DFT results

Crystal & System & Theory & Remark & Result \\
\hline
CH3C-covered Ni(111) & supercell area of 0.85 nm² & optB88-vdW//rev-vdW-DF2 & not checked against measurements; a forced packing, past saturation & mean formation energy per adsorbate at 11.8 per nm², against CH4(g) and H2(g) 2.31 eV; mean formation energy per adsorbate at 13.0 per nm², against CH4(g) and H2(g) 2.89 eV \\
adlayer of Cp on Si-terminated C54-TiSi2(111) & supercell area of 1.36 nm² & rev-vdW-DF2 & not checked against measurements; the surface itself rearranges & mean formation energy per adsorbate at 0.7 per nm², against CH4(g) and H2(g) 5.29 eV; mean formation energy per adsorbate at 5.1 per nm², against CH4(g) and H2(g) 6.08 eV \\
OH adlayer on the Si-terminated (10-11) surface of hexagonal MoSi2 & supercell area of 1.07 nm² & optB88-vdW//rev-vdW-DF2 & not checked against measurements; the surface itself rearranges; a forced packing, past saturation & mean formation energy per adsorbate at 17.8 per nm², against H2O(g) and H2(g) -0.80 eV \\
layer of Me-amd* on Ru(10-15) & 1.35 nm² cell, Me-amd: N,N'-dimethylacetamidinate & optB88-vdW//rev-vdW-DF2 & not checked against measurements & ΔE_f per adsorbate at θ = 0.7 nm⁻² (ref. CH4(g), NH3(g), H2(g)) 1.81 eV; ΔE_f per adsorbate at θ = 1.5 nm⁻² (ref. CH4(g), NH3(g), H2(g)) 1.99 eV; ΔE_f per adsorbate at θ = 2.2 nm⁻² (ref. CH4(g), NH3(g), H2(g)) 2.18 eV; ΔE_f per adsorbate at θ = 3.0 nm⁻² (ref. CH4(g), NH3(g), H2(g)) 2.22 eV; ΔE_f per adsorbate at θ = 3.7 nm⁻² (ref. CH4(g), NH3(g), H2(g)) 2.53 eV \\
an adlayer of SiF on Ni/Si-terminated NiSi(111) & 1.16 nm² cell & r²SCAN+rVV10//rev-vdW-DF2 & not checked against measurements; at best metastable in rev-vdW-DF2; lies above a mixture of thinner and denser layers in rev-vdW-DF2 & ΔE_f per adsorbate at θ = 12.1 nm⁻² (ref. HF(g), SiH4(g), H2(g)) -1.29 eV \\
an adlayer of atomic C on Sc/Si-terminated ScSi(010) (axes c < a < b) & 1.16 nm² cell & RPBE//rev-vdW-DF2 & not checked against measurements; lies above a mixture of thinner and denser layers in rev-vdW-DF2 & mean formation energy per adsorbate at 3.4 per nm², against CH4(g) and H2(g) 2.50 eV; mean formation energy per adsorbate at 5.2 per nm², against CH4(g) and H2(g) 2.51 eV \\
an adlayer of PtCp on Si-terminated PtSi(011) (axes b < a < c) & 1.58 nm² cell & rev-vdW-DF2 & not checked against measurements; the surface itself rearranges & average formation energy per adsorbate at a coverage of 3.8 nm⁻², relative to bulk Pt and gas-phase CH4 and H2 5.30 eV; average formation energy per adsorbate at a coverage of 4.4 nm⁻², relative to bulk Pt and gas-phase CH4 and H2 5.47 eV \\
SiH adsorbed on Co/Si-terminated CoSi2(110) & supercell area of 1.21 nm² & r²SCAN+rVV10//rev-vdW-DF2 & not checked against measurements; at best metastable in rev-vdW-DF2 & mean formation energy per adsorbate at 12.4 per nm², against SiH4(g) and H2(g) -0.60 eV; mean formation energy per adsorbate at 13.2 per nm², against SiH4(g) and H2(g) -0.47 eV; mean formation energy per adsorbate at 14.0 per nm², against SiH4(g) and H2(g) -0.39 eV \\
CH3O-covered Si-terminated ZrSi2(021) (c < a < b setting) & supercell area of 0.92 nm² & RPBE//rev-vdW-DF2 & not checked against measurements; the surface itself rearranges; at best metastable in rev-vdW-DF2; may be far too high, as forms that rebuild the surface were set aside & ΔE_f per adsorbate at θ = 12.0 nm⁻² (ref. CH4(g), H2O(g), H2(g)) 1.45 eV; ΔE_f per adsorbate at θ = 13.1 nm⁻² (ref. CH4(g), H2O(g), H2(g)) 1.71 eV \\
CH3CH(CH2)CH3-covered Al-terminated Al3Ti(110) & supercell area of 1.4 nm² & rev-vdW-DF2 & not checked against measurements; at best metastable in rev-vdW-DF2; may be far too high, as forms that rebuild the surface were set aside & mean formation energy per adsorbate at 6.4 per nm², against CH4(g) and H2(g) 3.22 eV \\
Ta/TaSi2(10-12) adlayer system with atomic Ta on the Si termination & supercell area of 1.53 nm² & optB88-vdW//rev-vdW-DF2 & not checked against measurements; at best metastable in rev-vdW-DF2; lies above a mixture of thinner and denser layers in rev-vdW-DF2; may be far too high, as forms that rebuild the surface were set aside & ΔE_f per adsorbate at 7.9 nm^-2 vs. Ta(s), mean 0.53 eV \\
an adlayer of atomic Cl on Co/Si-terminated CoSi(100) & 1.17 nm² cell & rev-vdW-DF2 & not checked against measurements; the surface itself rearranges & integral formation energy per adsorbate at 8.5 nm⁻², referred to gaseous Cl2 -1.69 eV; integral formation energy per adsorbate at 10.2 nm⁻², referred to gaseous Cl2 -1.52 eV; integral formation energy per adsorbate at 11.1 nm⁻², referred to gaseous Cl2 -1.39 eV; integral formation energy per adsorbate at 13.7 nm⁻², referred to gaseous Cl2 -1.08 eV \\
acac adlayer on Al/Ir-terminated IrAl(110) & 1.02 nm² cell, acac: acetylacetonate & optB88-vdW//rev-vdW-DF2 & not checked against measurements & ΔE_f per adsorbate at θ = 1.0 nm⁻² (ref. CH4(g), H2O(g), H2(g)) 3.75 eV; ΔE_f per adsorbate at θ = 2.0 nm⁻² (ref. CH4(g), H2O(g), H2(g)) 3.65 eV; ΔE_f per adsorbate at θ = 4.9 nm⁻² (ref. CH4(g), H2O(g), H2(g)) 4.56 eV \\
an adlayer of CoCp on Al/Co-terminated CoAl(110) & 1.6 nm² cell & RPBE//rev-vdW-DF2 & not checked against measurements; may include the slab's own magnetism; the program warned about an electronic state & average formation energy per adsorbate at a coverage of 1.9 nm⁻², relative to bulk Co and gas-phase CH4 and H2 6.11 eV; average formation energy per adsorbate at a coverage of 3.8 nm⁻², relative to bulk Co and gas-phase CH4 and H2 6.90 eV \\
CN adsorbed on Al/Rh-terminated RhAl(110) & supercell area of 1.01 nm² & RPBE//rev-vdW-DF2 & not checked against measurements; the surface itself rearranges; lies above a mixture of thinner and denser layers in rev-vdW-DF2; may be far too high, as forms that rebuild the surface were set aside & ΔE_f per adsorbate at θ = 9.9 nm⁻² (ref. CH4(g), NH3(g), H2(g)) 3.53 eV \\
an adlayer of EtCp on Ir(211) & 1.09 nm² cell & r²SCAN+rVV10//rev-vdW-DF2 & not checked against measurements & mean formation energy per adsorbate at 0.9 per nm², against CH4(g) and H2(g) 4.59 eV; mean formation energy per adsorbate at 1.8 per nm², against CH4(g) and H2(g) 4.73 eV; mean formation energy per adsorbate at 2.7 per nm², against CH4(g) and H2(g) 5.02 eV \\
CH/RuSi(110), CsCl-type, Ru/Si-terminated surface & supercell area of 0.97 nm² & r²SCAN+rVV10//rev-vdW-DF2 & not checked against measurements & mean formation energy per adsorbate at 12.3 per nm², against CH4(g) and H2(g) 1.87 eV \\
NH2-covered Si-terminated Mo3Si(110) & supercell area of 1.35 nm² & optB88-vdW//rev-vdW-DF2 & not checked against measurements; the surface itself rearranges & mean formation energy per adsorbate at 11.8 per nm², against NH3(g) and H2(g) -0.41 eV; mean formation energy per adsorbate at 14.8 per nm², against NH3(g) and H2(g) -0.17 eV \\
CH-covered Mo(111) & supercell area of 1.2 nm² & rev-vdW-DF2 & the surface itself rearranges & mean formation energy per adsorbate at 13.3 per nm², against CH4(g) and H2(g) 1.21 eV \\
adsorbed layer of H atoms on Si/Ti-terminated Ti5Si3(0001) & supercell area of 1.44 nm² & r²SCAN+rVV10//rev-vdW-DF2 & not checked against measurements; run without spin, with rev-vdW-DF2's change with spin added; the program warned about an electronic state & integral formation energy per adsorbate at 0.7 nm⁻², referred to gaseous H2 -1.46 eV; integral formation energy per adsorbate at 20.8 nm⁻², referred to gaseous H2 -0.34 eV \\
atomic Si overlayer on NbSi2(10-12), Si-terminated surface & supercell area of 1.53 nm² & optB88-vdW//rev-vdW-DF2 & not checked against measurements & mean formation energy per adsorbate at 0.7 per nm², against SiH4(g) and H2(g) -0.25 eV; mean formation energy per adsorbate at 7.8 per nm², against SiH4(g) and H2(g) -0.18 eV; mean formation energy per adsorbate at 9.8 per nm², against SiH4(g) and H2(g) -0.12 eV; mean formation energy per adsorbate at 11.7 per nm², against SiH4(g) and H2(g) -0.07 eV; mean formation energy per adsorbate at 13.7 per nm², against SiH4(g) and H2(g) -0.05 eV \\
I/γ-TiAl(110) (Al-terminated) & supercell area of 1.37 nm² & optB88-vdW//rev-vdW-DF2 & not checked against measurements; the surface itself rearranges & integral formation energy per adsorbate at 4.4 nm⁻², referred to gaseous I2 -1.52 eV; integral formation energy per adsorbate at 5.1 nm⁻², referred to gaseous I2 -1.51 eV; integral formation energy per adsorbate at 6.6 nm⁻², referred to gaseous I2 -1.54 eV; integral formation energy per adsorbate at 7.3 nm⁻², referred to gaseous I2 -1.47 eV \\
CHC/t-WSi2(112), Si-terminated surface & supercell area of 1.24 nm² & optB88-vdW//rev-vdW-DF2 & not checked against measurements; the surface itself rearranges & mean formation energy per adsorbate at 0.8 per nm², against CH4(g) and H2(g) 2.38 eV; mean formation energy per adsorbate at 1.6 per nm², against CH4(g) and H2(g) 2.43 eV; mean formation energy per adsorbate at 4.8 per nm², against CH4(g) and H2(g) 2.86 eV; mean formation energy per adsorbate at 6.4 per nm², against CH4(g) and H2(g) 2.92 eV; mean formation energy per adsorbate at 8.0 per nm², against CH4(g) and H2(g) 3.03 eV; mean formation energy per adsorbate at 8.8 per nm², against CH4(g) and H2(g) 3.13 eV \\
CH3CH(CH2)CH3 adsorbed on Al/Sc-terminated Al3Sc(111) & supercell area of 1.16 nm² & rev-vdW-DF2 & not checked against measurements; the surface itself rearranges; a forced packing, past saturation & mean formation energy per adsorbate at 6.0 per nm², against CH4(g) and H2(g) 2.99 eV \\
I/NiAl(100) adlayer system with atomic I on the Al termination & supercell area of 1.0 nm² & r²SCAN+rVV10//rev-vdW-DF2 & not checked against measurements & integral formation energy per adsorbate at 1.0 nm⁻², referred to gaseous I2 -2.42 eV; integral formation energy per adsorbate at 2.0 nm⁻², referred to gaseous I2 -2.44 eV; integral formation energy per adsorbate at 3.0 nm⁻², referred to gaseous I2 -2.43 eV; integral formation energy per adsorbate at 4.0 nm⁻², referred to gaseous I2 -2.43 eV; integral formation energy per adsorbate at 5.0 nm⁻², referred to gaseous I2 -2.37 eV; integral formation energy per adsorbate at 6.0 nm⁻², referred to gaseous I2 -2.30 eV \\
adsorbed CH on the Al-terminated (001) surface of θ-CuAl2 & supercell area of 1.46 nm² & optB88-vdW//rev-vdW-DF2 & not checked against measurements & mean formation energy per adsorbate at 0.7 per nm², against CH4(g) and H2(g) 0.63 eV \\
F-adatom-covered ε-TaN(10-11) (N-terminated) & supercell area of 1.12 nm² & r²SCAN+rVV10//rev-vdW-DF2 & not checked against measurements; the surface itself rearranges; may be far too high, as forms that rebuild the surface were set aside & integral formation energy per adsorbate at 17.9 nm⁻², referred to gaseous F2 -4.13 eV \\
(CH3)3CN adlayer on the Mo/N-terminated β-Mo2N(001) surface & supercell area of 1.62 nm² & r²SCAN+rVV10//rev-vdW-DF2 & not checked against measurements; a forced packing, past saturation & ΔE_f per adsorbate at θ = 4.3 nm⁻² (ref. CH4(g), NH3(g), H2(g)) 2.54 eV \\
CH adlayer on the Si-terminated RhSi(011) surface (MnP-type structure, axes b < a < c) & supercell area of 1.58 nm² & RPBE//rev-vdW-DF2 & not checked against measurements; the surface itself rearranges & mean formation energy per adsorbate at 12.0 per nm², against CH4(g) and H2(g) 2.52 eV; mean formation energy per adsorbate at 12.6 per nm², against CH4(g) and H2(g) 2.63 eV \\
an adlayer of CHC on Rh(211) & 1.07 nm² cell & RPBE//rev-vdW-DF2 & - & mean formation energy per adsorbate at 0.9 per nm², against CH4(g) and H2(g) 2.27 eV; mean formation energy per adsorbate at 2.8 per nm², against CH4(g) and H2(g) 2.32 eV; mean formation energy per adsorbate at 3.7 per nm², against CH4(g) and H2(g) 2.53 eV; mean formation energy per adsorbate at 4.7 per nm², against CH4(g) and H2(g) 2.71 eV; mean formation energy per adsorbate at 5.6 per nm², against CH4(g) and H2(g) 2.83 eV; mean formation energy per adsorbate at 6.6 per nm², against CH4(g) and H2(g) 3.00 eV \\
an adlayer of iPr-amd on Cu(111) & 1.41 nm² cell, iPr-amd: N,N'-diisopropylacetamidinate & optB88-vdW//rev-vdW-DF2 & not checked against measurements; the surface itself rearranges; at best metastable in rev-vdW-DF2; a forced packing, past saturation & ΔE_f per adsorbate at θ = 2.8 nm⁻² (ref. CH4(g), NH3(g), H2(g)) 8.09 eV \\